DFT results

Formula & Space group & Method & Compression modulus [GPa] \\
\hline
As₃GaMgSi & Cc, #9 & r2SCAN+rVV10 & 69 \\
Cu₃NiO₆Pd₂ & Pmmm, #47 & r2SCAN & 176 \\
HgPt2O6 & Pnnm & PBEsol & 171 \\
ordered LiMg₀.₅Hg₀.₃₇₅Zn₀.₁₂₅P & P4̄m2, #115 & r2SCAN & 59 \\
NiGe & P-62m & r2SCAN & 147 \\
Co₄HfSc & F4̄3m, #216 & r2SCAN & 156 \\
ordered SrZr₀.₅Ti₀.₅B₂O₆ & P1̄, #2 & r2SCAN & 114 \\
Al₆GaSb₇ & R3m, #160 & r2SCAN & 55 \\